compound & space group & theory & remark & result \\
\hline
orthorhombic AgInHfS$_4$ & Imma, orthorhombic & HSE06 + SOC & - & intrinsic a-axis thermopower at 900 K -52 μV K⁻¹; undoped b-axis Seebeck coefficient at 900 K -542 μV K⁻¹; intrinsic S$_{cc}$(900 K) -575 μV K⁻¹ \\
orthorhombic thallic phosphate (TlPO$_4$) & Cmcm, orthorhombic & r2SCAN + SOC & - & intrinsic a-axis thermopower at 900 K -657 μV K⁻¹; undoped b-axis Seebeck coefficient at 900 K -574 μV K⁻¹; intrinsic S$_{cc}$(900 K) -604 μV K⁻¹ \\
luzonite-type In3GaAs4 & P-43m & r2SCAN + SOC & The undoped crystal's own electrons and holes change the coefficient by 10 μV/K or more up to 10¹⁸ per cm³ at 300 K, up to 10¹⁹ at 600 K and up to 10¹⁹ at 900 K, and the second set's often at heavier doping and lower temperature too. Those values, of which some even have their sign reversed, hang on the gap, and on giving electrons and holes the same relaxation time. r2SCAN usually makes a gap too narrow. HSE06 gives these bands a gap of 0.48 eV & thermoelectric power of the undoped crystal at 300 K -241 μV K⁻¹; thermoelectric power of the undoped crystal at 600 K -130 μV K⁻¹; thermoelectric power of the undoped crystal at 900 K -99 μV K⁻¹ \\
monoclinic Y$_2$SnTe$_4$ & C2/m, monoclinic & HSE06 + SOC & - & S (undoped, highest-σ direction, 600 K) -338 μV K⁻¹; S (undoped, highest-σ direction, 900 K) -259 μV K⁻¹; Seebeck coefficient S of the undoped material at 600 K along the axis of second-highest conductivity -205 μV K⁻¹; Seebeck coefficient S of the undoped material at 900 K along the axis of second-highest conductivity -114 μV K⁻¹; Seebeck coeff. (intrinsic, 3rd most conductive direction, 600 K) -102 μV K⁻¹; Seebeck coeff. (intrinsic, 3rd most conductive direction, 900 K) -97 μV K⁻¹ \\
D024 ZrPt$_3$ & P6$_3$/mmc, hexagonal & r2SCAN + SOC & The undoped crystal's own electrons and holes change the coefficient by 10 μV/K or more up to 10²⁰ per cm³ at 300 K, up to 10²¹ at 600 K and up to 10²¹ at 900 K, and the second set's often at heavier doping and lower temperature too. Those values, of which some even have their sign reversed, hang on the overlap, and on giving electrons and holes the same relaxation time. HSE06 gives these bands no gap & thermoelectric power of the undoped crystal at 300 K -4 μV K⁻¹; thermoelectric power of the undoped crystal at 600 K -6 μV K⁻¹; thermoelectric power of the undoped crystal at 900 K 1 μV K⁻¹ \\
monoclinic niobium diarsenide (NbAs$_2$) & C2/m, monoclinic & r2SCAN + SOC & The undoped crystal's own electrons and holes change the coefficient by 10 μV/K or more up to 10²⁰ per cm³ at 300 K, up to 10²¹ at 600 K and up to 10²¹ at 900 K, and the second set's often at heavier doping and lower temperature too. Those values, of which some even have their sign reversed, hang on the overlap, and on giving electrons and holes the same relaxation time. r2SCAN can close a real gap. HSE06 gives these bands no gap & thermoelectric power of the undoped crystal at 300 K 2 μV K⁻¹; thermoelectric power of the undoped crystal at 600 K -11 μV K⁻¹; thermoelectric power of the undoped crystal at 900 K -20 μV K⁻¹ \\
orthorhombic Ag$_2$CdSnTe$_2$Se$_2$ & Fmm2, orthorhombic & r2SCAN + SOC & The undoped crystal's own electrons and holes change the coefficient by 10 μV/K or more up to 10¹⁹ per cm³ at 300 K, up to 10²⁰ at 600 K and up to 10²⁰ at 900 K, and the second set's often at heavier doping and lower temperature too. Those values, of which some even have their sign reversed, hang on the gap, and on giving electrons and holes the same relaxation time. r2SCAN usually makes a gap too narrow. HSE06 gives these bands a gap of 0.35 eV & intrinsic S$_{cc}$(300 K) -89 μV K⁻¹; intrinsic S$_{cc}$(600 K) -96 μV K⁻¹; intrinsic S$_{cc}$(900 K) -107 μV K⁻¹ \\
rhombohedral hafnium(IV) sulfide (HfS$_2$) & R-3m, rhombohedral & HSE06 + SOC & - & thermoelectric power of the undoped crystal at 900 K -214 μV K⁻¹ \\
monoclinic indium antimonate (InSbO$_4$) & P2$_1$/c, monoclinic & r2SCAN + SOC & - & S (undoped, highest-σ direction, 900 K) -779 μV K⁻¹; Seebeck coefficient S of the undoped material at 900 K along the axis of second-highest conductivity -744 μV K⁻¹; Seebeck coeff. (intrinsic, 3rd most conductive direction, 900 K) -851 μV K⁻¹ \\
Mg2TaN3 & C2/m & r2SCAN + SOC & - & thermoelectric power of the undoped crystal at 900 K -378 μV K⁻¹ \\
tetragonal copper(I) tetrathiophosphate (Cu$_3$PS$_4$) & I-42m, tetragonal & r2SCAN + SOC & The undoped crystal's own electrons and holes change the coefficient by 10 μV/K or more up to 10¹⁸ per cm³ at 900 K, and the second set's often at heavier doping and lower temperature too. Those values hang on the gap, and on giving electrons and holes the same relaxation time. r2SCAN usually makes a gap too narrow. HSE06 gives these bands a gap of 2.11 eV & intrinsic a-axis thermopower at 600 K -276 μV K⁻¹; intrinsic a-axis thermopower at 900 K -206 μV K⁻¹; intrinsic S$_{cc}$(600 K) 428 μV K⁻¹; intrinsic S$_{cc}$(900 K) 423 μV K⁻¹ \\
wurtzite-stannite Ag$_2$HgSnS$_4$ & - & r2SCAN + SOC & The undoped crystal's own electrons and holes change the coefficient by 10 μV/K or more up to 10¹⁹ per cm³ at 600 K and up to 10¹⁹ at 900 K, and the second set's often at heavier doping and lower temperature too. Those values, of which some even have their sign reversed, hang on the gap, and on giving electrons and holes the same relaxation time. r2SCAN usually makes a gap too narrow. HSE06 gives these bands a gap of 1.04 eV & intrinsic S$_{cc}$(300 K) -589 μV K⁻¹; intrinsic S$_{cc}$(600 K) -299 μV K⁻¹; intrinsic S$_{cc}$(900 K) -204 μV K⁻¹ \\